Computed values

a mean-field microkinetic model on r²SCAN+rVV10//rev-vdW-DF2 (worse than guessing on published processes) gives thermal ALD of Mo on Mo(110) using MoCl5 and Zn(C2H5)2 (doses: 10 Pa for 2 s then 100 Pa for 10 s, with 5 s purges) (remark: this model missed its lab check; the cycles deposit an excess of the co-reactant's metal, with solid C favoured; the outcome rests on a by-product's vapour pressure, which is very unsure) a net Mo growth per cycle (300 °C) of 0.00 atoms/nm².